diamond cubic silicon [Fd-3m, cubic], substitutional N (N_Si), q = +1; DFT (PBEsol); nearest-neighbor N–Si distance (4 Si atoms) 2.02 Å; stretching force constant between nitrogen and each of its 4 nearest silicon atoms 2.0 eV/Å²
the reaction TiCl4(g) + 3 Al(CH3)3(g) → Al3Ti(s) + 5/2 C2H6(g) + 4 CH3Cl(g); CCSD(T) with measured sublimation enthalpies and rev-vdW-DF2's formation energy of the solid; ΔH_rxn(298 K) 2.59 eV
brookite TiO2 alloyed with Si on the Ti sublattice (4 Si per 8 formula units), SG P1, 1 SQS cell, unstressed; r2SCAN+rVV10 (remark: not checked against measurements; the brookite cell's phonons weren't tested); shortest lattice parameter 4.906 Å; intermediate unit-cell length 5.187 Å; lattice constant along the longest crystallographic axis 8.759 Å; formula unit volume Vfu 27.85 Å3; maximum displacement from an ideal lattice site 0.22 Å
Be + Mn system (two neutral atoms in free space), lowest electronic state found, relative to the separated-atom limit; scalar-relativistic ωB97M-V (remark: not checked against measurements); E_int at R = 0.35 Å 617.6 eV; E_int at R = 0.4 Å 438.9 eV; E_int at R = 0.45 Å 322.9 eV; E_int at R = 0.5 Å 243.3 eV; E_int at R = 0.6 Å 141.7 eV; E_int at R = 0.7 Å 82.37 eV
amorphous InGaZnO4 of low density (5.24 g/cm³), Zn atom (bonded to 4 O; 3.00 Å from the defect) at an O vacancy holding two H (charge +2; as one H on metal and a hydroxyl; the missing O was bonded to 2 In and 2 Zn; nearest metals Zn at 1.9 Å, Zn at 2.0 Å, In at 2.3 Å, In at 2.7 Å and Ga at 3.5 Å); r2SCAN meta-GGA (remark: such values missed their lab check; a learned potential made the glass); C_Q(⁶⁷Zn) 33.1 MHz; EFG asymmetry parameter η 0.09
NbRh [Pmma, orthorhombic], relaxed using the r2SCAN functional, b the shortest axis and a the longest; DFT (PBEsol); specific Sharvin conductance, (001) plane 0.912 ×10¹⁵ S/m²; specific Sharvin conductance, (100) plane 0.719 ×10¹⁵ S/m²; specific Sharvin conductance, (010) plane 0.985 ×10¹⁵ S/m²; specific Sharvin conductance, (110) plane 0.991 ×10¹⁵ S/m²; specific Sharvin conductance, (101) plane 0.905 ×10¹⁵ S/m²; specific Sharvin conductance, (011) plane 1.05 ×10¹⁵ S/m²
non-crystalline In–Ga–Zn oxide with [In]:[Ga]:[Zn] = 2:1:1, O atom (bonded to 3 In and 1 Ga; 3.90 Å from the defect) at interstitial H (charge -1; as a hydroxyl; nearest metals In at 2.6 Å, In at 2.7 Å, Zn at 2.8 Å, Ga at 2.8 Å and Zn at 3.2 Å); r2SCAN meta-GGA (remark: such values missed their lab check; a learned potential made the glass; it may ionize in a larger cell; metals trap two of the electrons, and in HSE06 such forms are almost never as stable as charge +1); ¹⁷O quadrupole coupling constant (C_Q) 1.74 MHz; EFG asymmetry parameter η 0.74
gaseous ReBr(CO)5; PBE0-D3(BJ); electric dipole moment 2.75 D; E(HOMO) -7.15 eV; calculated E_LUMO − E_HOMO 4.60 eV; ZPE 115.0 kJ/mol; standard molar entropy S°_m(298 K) 485 J/(mol K); harmonic wavenumber of the most intense infrared absorption 2142 cm-1